wurtzite HgTe, (10-10) slab, 12.0 Å film | DFT-r2SCAN | surface energy per unit area: 0.12 J m⁻²
w-BN, sulfur atom occupying a nitrogen lattice site, 1 in 18 | MACE-MPA-0 (machine-learned potential) | ΔE_sub: 6.30 eV